DFT results

crystal  symmetry  case  method  result
Zn6S5Se  C2  (100) surface, 17.2 Å film  r²SCAN  surface energy 0.55 J/m^2
Zr4MoIn3  P4/mmm  neutral Zr vacancy (12-fold site), 32-atom cell, from the pure elements  PET-MAD-S 1.6 (machine-learned potential)  formation energy E_f 1.14 eV